HfNiGeSi in #6 by PET-OMat-S (machine-learned potential) → E_form -0.35 eV atom⁻¹
CsCl-type RuSi in #221 by DFT-PBE → E_form -0.63 eV atom⁻¹; vs observed: RuSi (phase not stated): formation enthalpy -67 kJ/mol (298 K)
ScNbSi2 in Amm2 by rSCAN (remark: doubtful: it includes the strain energy of another functional's geometry) → E_form -0.39 eV atom⁻¹
wurtzite BeSe in #186 by SCAN (remark: doubtful: it includes the strain energy of another functional's geometry) → E_form -0.93 eV atom⁻¹
HfZrNb2W2 in Pmma by PET-OMAD-S (machine-learned potential) → E_form -0.03 eV atom⁻¹
A15 V3Sb by DFT-PBEsol (remark: doubtful: it includes the strain energy of another functional's geometry) → E_form -0.27 eV atom⁻¹
ordered PbHf0.5Zr0.5O3 in #99 by SevenNet-l3i5+D3(BJ) (machine-learned potential) → E_form -2.55 eV atom⁻¹
Ga2InN3 in I4/mmm by PET-OMAD-S (machine-learned potential) → E_form 0.01 eV atom⁻¹
Cd3Cu3P4 (cadmium copper phosphide) in #111 by DFT-PBE → E_form 0.16 eV atom⁻¹
Mg2Hg2S3Se in P3m1 by PW91 → E_form -0.78 eV atom⁻¹
Y2Mg3Cd5 in Amm2 by DFT (LDA) (remark: doubtful: it includes the strain energy of another functional's geometry) → E_form -0.10 eV atom⁻¹
SrTi2GeO6 in #123 by MACE-MPA-0 (machine-learned potential) → E_form -2.69 eV atom⁻¹